{"formula": "(10-10)-oriented Pb₂Sn₂S₃Se surface", "sg": "R-3m, rhombohedral", "case": "3.6-Å-thick slab", "xc": "SevenNet-0 (machine-learned potential)", "surface energy γ [J/m2]": 0.3}
{"formula": "(010)-oriented CoSn₄ surface", "sg": "Ccce, orthorhombic", "case": "11.5-Å-thick slab", "xc": "PBEsol", "surface energy γ [J/m2]": 0.6}